{"compound": "TeSeO6", "space_group": "No. 5", "system": "2D slab, 2 layers", "method": "HSE06@PBE", "electron affinity χ [eV]": 6.24}
{"compound": "2H-SnS2", "space_group": "P-3m1", "system": "sheet, 1 layer", "method": "r2SCAN+D3(BJ)-ATM", "formation enthalpy [eV per atom]": -0.53}
{"compound": "PbCaGe", "space_group": "No. 216", "method": "r2SCAN", "cell volume per atom [Å^3/atom]": 30.4}
{"compound": "Au2NiPd", "space_group": "No. 123", "method": "PBE", "remark": "without LO-TO splitting", "top zone-centre optical mode [cm^-1]": 205}
{"compound": "WMoS2Se2", "space_group": "Pm", "system": "sheet, 2 layers", "method": "rev-vdW-DF2", "remark": "doubtful", "electron affinity χ [eV]": 5.16}
{"compound": "L12 NiPt3", "method": "PBE", "remark": "not the ground state", "net magnetic moment μ [Bohr magnetons per atom]": 0.35}
{"compound": "AlTaTi2C2", "space_group": "No. 194", "system": "Mg on the Ti site, 8.33% Mg", "method": "LDA", "density of electronic states g(E) within roughly 0.4 eV on either side of the Fermi level [states/eV per atom]": 0.349}
{"compound": "PtPdGeSi", "space_group": "Pmn21", "system": "(100) surface, 3.6 Å film", "method": "r2SCAN", "γ_surf [J/m2]": 1.06}
{"compound": "VWNb2O8", "space_group": "No. 10", "system": "F on the O site (next to 1 Nb and 2 V), 12.5% F", "method": "r2SCAN", "remark": "doubtful: the cell's symmetry or starting geometry may have kept it from a lower structure", "density of electronic states g(E) within roughly 0.4 eV on either side of the Fermi level [states/eV per atom]": 0.364, "spin polarization near E_F [%]": 30.44, "net spin magnetic moment per cell [μ_B]": 1.32, "largest local spin magnetic moment μ_spin [μ_B]": 1.350}
{"compound": "PdTiSi2", "space_group": "No. 11", "system": "Sn on the Si site (9-fold site), 25% Sn", "method": "PBE", "density of electronic states g(E) within roughly 0.4 eV on either side of the Fermi level [states/eV per atom]": 0.546}
{"compound": "(010) Al3GaIn2P3As3 surface", "space_group": "No. 8", "system": "6.1 Å film", "method": "r2SCAN", "γ_surf [J/m2]": 0.87}
{"compound": "ZnGaInO4", "space_group": "No. 74", "system": "neutral antisite Zn on the In sublattice, 28-atom cell, from the pure elements", "method": "r2SCAN", "formation energy E_f [eV]": 2.12}
{"compound": "(11-20) AlGaNAs surface", "space_group": "No. 160", "system": "5.3 Å film", "method": "LDA", "electron affinity χ [eV]": 4.53}
{"compound": "Sn2CdAu", "space_group": "No. 164", "system": "In on the Cd site, 1 in 9", "method": "PBEsol", "substitutional energy [eV]": 0.02}
{"compound": "MoCrCN", "space_group": "No. 187", "method": "PBEsol", "a [Å]": 2.767, "cell parameter along the c axis [Å]": 10.84, "theoretical density [g cm⁻³]": 8.040, "average nearest-neighbor distance ⟨d_NN⟩ [Å]": 2.057, "shortest nearest-neighbor distance [Å]": 2.016}
{"compound": "baddeleyite-type TiO2", "space_group": "P21/c", "system": "(010) surface, 9.7 Å film", "method": "PBEsol", "electron affinity χ [eV]": 2.18, "experiment": "TiO2 (rutile, P42/mnm): electron affinity 4 eV (single crystal, derived from Au barrier height, assuming effective mass 9 m0, Au Schottky barrier)"}
{"compound": "B1 CsCl", "method": "HSE06", "calculated direct band gap [eV]": 6.377, "experiment": "CsCl (CsCl type, Pm-3m): band gap 8.3 eV (mostly low-temperature values)"}
{"compound": "Pb2SSe", "space_group": "R-3m", "system": "(11-20) surface, 8.6 Å film", "method": "SevenNet-0 (machine-learned potential)", "γ_surf [J/m2]": 0.22}
{"compound": "Mo2W2SeTe7", "space_group": "No. 6", "system": "neutral W vacancy defect (next to 2 Se, 4 Te and 2 W), 24-atom cell, from the pure elements", "method": "r2SCAN+rVV10", "formation energy E_f [eV]": 2.24}
{"compound": "NbP", "space_group": "No. 109", "system": "neutral P vacancy defect, 36-atom cell", "method": "PBE", "remark": "doubtful", "calculated energy gap between occupied and unoccupied states [eV]": 0.000}
{"compound": "GeCr2SiTe6", "space_group": "No. 146", "system": "2D slab, 2 layers", "method": "rVV10", "net magnetic moment μ [Bohr magnetons per atom]": 0.60}
{"compound": "(100) Si3CSn2 surface", "space_group": "No. 44", "system": "11.2 Å film", "method": "AM05", "electron affinity χ [eV]": 4.43}
{"compound": "SnSi2Ge3", "space_group": "No. 44", "method": "PBE", "remark": "without LO-TO splitting", "top zone-centre optical mode [cm^-1]": 388}
{"compound": "WNbS4", "space_group": "No. 8", "method": "PBE+D3(BJ)", "formation enthalpy [eV per atom]": -1.07}